Computed values

Pt(PF₃)₃ + CH₄ → PtH(CH₃)(PF₃)₃ (gas phase, oxidative addition) by ωB97X-D3(BJ) (remark: the path may end in a higher isomer of the product) -> reaction entropy at 298 K and 1 bar -142.2 J/(mol K), zero-point contribution to the reaction enthalpy 2.0 kJ/mol
gas-phase reaction SnClF₃ + HF → SnF₄ + HCl by ωB97X-D3(BJ) -> reaction entropy at 298 K and 1 bar -8.2 J/(mol K), zero-point contribution to the reaction enthalpy -4.5 kJ/mol
gas-phase reaction Mo(CH₂CHCH₂)₄ + CH₃OH → Mo(CH₂CHCH₂)₃(CH₃O) + CH₃CHCH₂ by ωB97X-D3(BJ) -> reaction entropy at 298 K and 1 bar 53.2 J/(mol K), zero-point contribution to the reaction enthalpy -10.4 kJ/mol
gas-phase reaction TiF₄ + CH₃OH → Ti(CH₃O)F₃ + HF by ωB97X-D3(BJ) -> reaction entropy at 298 K and 1 bar 1.4 J/(mol K)
the gas-phase ligand exchange HfF4 + In(CH3)3 → Hf(CH3)F3 + In(CH3)2F by ωB97X-D3(BJ) -> reaction entropy at 298 K and 1 bar 9.5 J/(mol K), zero-point contribution to the reaction enthalpy -0.6 kJ/mol
Pt(CH₃)₂(CO)₂ + N₂O → PtO(CH₃)₂(CO)₂ + N₂ (O transfer, gas phase) by ωB97X-D3(BJ) (remark: a species has a lower, rearranged form) -> reaction entropy at 298 K and 1 bar 4.9 J/(mol K), zero-point contribution to the reaction enthalpy -6.7 kJ/mol
homogeneous gas reaction SiH₂Cl₂ + F → SiHCl₂ + HF (abstraction by F) by ωB97X-D3(BJ) -> reaction entropy at 298 K and 1 bar 24.8 J/(mol K), zero-point contribution to the reaction enthalpy -0.6 kJ/mol
protonolysis channel of the gas-phase Co(CH₂CHCH₂)(CO)₃ + (CH₃)₃CNH₂ reaction leading to Co((CH₃)₃CNH)(CO)₃ + CH₃CHCH₂ by ωB97X-D3(BJ) (remark: a ground state's spin is unsure) -> reaction entropy at 298 K and 1 bar 45.8 J/(mol K), zero-point contribution to the reaction enthalpy -14.1 kJ/mol